{"formula": "RbEuAs2O7", "sg": "P1, No. 1", "xc": "r2SCAN", "density [g cm⁻³]": 4.11, "energy relative to competing phases [meV per atom]": 43, "atomization energy per atom [eV/atom]": 4.57}
{"formula": "Mn2V4O13", "sg": "C2/m, No. 12", "xc": "r²SCAN+U", "density [g cm⁻³]": 3.70, "energy relative to competing phases [meV per atom]": 22}
{"formula": "YbNi2H7", "sg": "C2/m", "xc": "r2SCAN", "density [g cm⁻³]": 6.49, "energy relative to competing phases [meV per atom]": 107, "atomization energy per atom [eV/atom]": 2.99, "density of states at the Fermi level [per eV per atom]": 0.37}
{"formula": "IrTe6Br3", "sg": "R-3c, No. 167", "xc": "r²SCAN+D4", "density [g cm⁻³]": 6.34, "energy relative to competing phases [meV per atom]": -37}
{"formula": "NaFe4Nb3O12", "sg": "P1, No. 1", "xc": "r²SCAN+U", "density [g cm⁻³]": 4.67}
{"formula": "Cu2OF2", "sg": "Fddd", "xc": "r2SCAN", "density [g cm⁻³]": 4.12, "atomization energy per atom [eV/atom]": 3.82}
{"formula": "CaTeO3", "sg": "P21", "xc": "r2SCAN", "density [g cm⁻³]": 4.17, "energy relative to competing phases [meV per atom]": 16, "atomization energy per atom [eV/atom]": 4.69}
{"formula": "RbCoFe3O7", "sg": "P3, No. 143", "xc": "r²SCAN+U", "density [g cm⁻³]": 4.44, "energy relative to competing phases [meV per atom]": 32}
{"formula": "lithium selenide", "sg": "P63mc, No. 186", "xc": "r2SCAN", "density [g cm⁻³]": 2.90, "energy relative to competing phases [meV per atom]": 44, "atomization energy per atom [eV/atom]": 3.28, "experimental value": "Li2Se (Fm-3m): density = 2.91 g/cm³, cohesive energy = 224 kcal/mol (298 K)"}
{"formula": "hexagonal antiperovskite cesium auride oxide", "sg": "P63/mmc, No. 194", "xc": "PBE", "density [g cm⁻³]": 4.97, "atomization energy per atom [eV/atom]": 2.42}
{"formula": "β-silicon nitride", "xc": "PBE", "density [g cm⁻³]": 3.13, "energy relative to competing phases [meV per atom]": -462, "atomization energy per atom [eV/atom]": 6.03, "experimental value": "density = 3.1 g/cm³ (β, ceramic, hot-pressed); Si3N4 (α, P31c): cohesive energy = 3993.2 kJ/mol"}
{"formula": "Ba3Yb2O5Te", "sg": "P4/mmm, No. 123", "xc": "r2SCAN", "density [g cm⁻³]": 7.10, "energy relative to competing phases [meV per atom]": 0, "atomization energy per atom [eV/atom]": 5.42}
{"formula": "Rb2RhO2", "sg": "C2/m, No. 12", "xc": "r2SCAN", "density [g cm⁻³]": 4.53, "atomization energy per atom [eV/atom]": 3.59}
{"formula": "KSeH", "sg": "P21/m, No. 11", "xc": "r2SCAN", "density [g cm⁻³]": 2.56, "energy relative to competing phases [meV per atom]": -72, "atomization energy per atom [eV/atom]": 2.73}
{"formula": "copper zinc tin sulfide", "sg": "I-42m, No. 121", "xc": "r2SCAN", "density [g cm⁻³]": 4.60, "energy relative to competing phases [meV per atom]": 5, "atomization energy per atom [eV/atom]": 3.61, "experimental value": "density = 4.54 g/cm³ (kesterite, powder, measured density, not X-ray, direct density measurement)"}
{"formula": "BaIr2Ge2", "sg": "I4/mmm, No. 139", "xc": "r2SCAN", "density [g cm⁻³]": 10.38, "atomization energy per atom [eV/atom]": 5.50, "density of states at the Fermi level [per eV per atom]": 0.20}